First-principles data

## AlGa2Rh3 (space group P4/mmm)
r²SCAN results
lowest optical phonon frequency at Γ (imaginary shown as negative): 85.39 1/cm

## TiCdCu2S4 (space group I-42m)
N12 results
lowest optical phonon frequency at Γ (imaginary shown as negative): 65.42 1/cm

## GaAuMgSe3 (space group Cm)
PET-MAD-S 1.6 (machine-learned potential) results
lowest optical phonon frequency at Γ (imaginary shown as negative): 24.77 1/cm

## TaO (tantalum monoxide) (space group R-3m), using the VO cell parameters
HSE06 results
lowest optical phonon frequency at Γ (imaginary shown as negative): 479.2 1/cm

## LuSbI6 (space group C2)
optB88-vdW results
lowest optical phonon frequency at Γ (imaginary shown as negative): 35.62 1/cm

## Zn2CdSe3 (space group P3m1)
r²SCAN results
lowest optical phonon frequency at Γ (imaginary shown as negative): 25.59 1/cm
average κL at 300 K: 5.829 W m⁻¹ K⁻¹
in-plane (⊥ c) lattice thermal conductivity at 300 K: 6.498 W m⁻¹ K⁻¹
mean phonon thermal conductivity κph at 300 K, excluding phonon-isotope scattering: 6.026 W m⁻¹ K⁻¹

## Al2SiO5 (space group Cmcm)
r2SCAN+D3(BJ) results
lowest optical phonon frequency at Γ (imaginary shown as negative): 155.5 1/cm
orientationally averaged electronic relative permittivity εr,∞: 2.942
static refractive index n(0) averaged over directions: 1.715
measured: Al2SiO5 (phase not stated): refractive index 1.66 (at 589 nm, orthorhombic)

## TaTi3CN (space group Cm)
PBEsol results
lowest optical phonon frequency at Γ (imaginary shown as negative): 167.3 1/cm